Simulation summary

Pd13Al2 (P-1) by r²SCAN -> worst-axis ρ0λ 14.5 ×10⁻¹⁶ Ω m²
BaSrSn (Pnma) by r²SCAN -> VB1–VB2 splitting 0.29 eV
GaSI (Pca2_1) by r2SCAN+rVV10 -> formation energy relative to the convex hull 0.0 meV atom⁻¹, cohesive energy 3.23 eV atom⁻¹, calculated density 4.18 g/cm³, ΔHf (incl. SOC) -0.704 eV atom⁻¹; vs experimental value: GaSI (phase not stated): density = 3.74 g/cm³
TaNi2Te2S (P21/m) by r2SCAN+rVV10 -> stiffness coefficient c11 36.9 GPa, stiffness coefficient c12 22.8 GPa, stiffness coefficient c13 25.6 GPa, stiffness coefficient c22 129 GPa, stiffness coefficient c23 37.1 GPa, stiffness coefficient c33 107 GPa
MnNiCuIn (F-43m) by r²SCAN -> atomic volume 14.1 A^3/atom
CaLaPd10 (Pmmm) by r²SCAN -> Ca 3d contribution to N(EF) in states per eV per Ca atom 0.13, La 5d contribution to N(EF) in states per eV per La atom 0.24, La 4f contribution to N(EF) in states per eV per La atom 0.032, Pd 4d contribution to N(EF) in states per eV per Pd atom 1.00
CoPd2Pt (P4/mmm) by r²SCAN -> interband contribution to ε2 at 3 eV 12, interband contribution to ε2 at 5 eV 4.8
Cu3(TeO3)2Cl2 (C2/m) by r2SCAN+U+rVV10 -> atomic volume 16.5 A^3/atom
C16H28N6O18P4Zn2 (P-1) by r2SCAN+rVV10 shifted to the HSE06 gap -> direct optical absorption onset E_onset at 1 μm⁻¹ 5.68 eV, calculated absorption onset energy minus bandgap 0.26 eV, direct optical absorption onset E_onset at 10 μm⁻¹ 6.42 eV, linear absorption coefficient (direct transitions, 589 nm) 0.00 per μm, ideal solar cell efficiency η (thickness L = 0.5 μm, direct absorption) 0.0 %
ordered YIn0.5Ga4.5 (P4/mmm) by r²SCAN -> 4s orbital population per Ga atom (occupied states) 1.2, EF-referenced center of mass of the occupied Ga 4s partial DOS -5.73 eV, 4p orbital population per Ga atom (occupied states) 1.9, EF-referenced center of mass of the occupied Ga 4p partial DOS -3.52 eV
Mn2CoPt8 (C2/m) by r²SCAN -> E_f -0.34 eV atom⁻¹
Ba2Pd6InP (R-3m) by r²SCAN -> ε′(633 nm) 3.4, ε″(633 nm) 15